Simulation summary

[LDA] Ga8 S2 Se1 Te5 in Pm, No. 6 (remark: doubtful: it includes the strain energy of another functional's geometry): Ga₈Te₅Se₃–Ga₈Te₅S₃ mixing energy (Pm endmembers as reference) = 1.234 meV per atom
[N12] Ga8 S1 Se2 Te5 in Pm, No. 6 (remark: doubtful: it includes the strain energy of another functional's geometry): Ga₈Te₅Se₃–Ga₈Te₅S₃ mixing energy (Pm endmembers as reference) = 1.163 meV per atom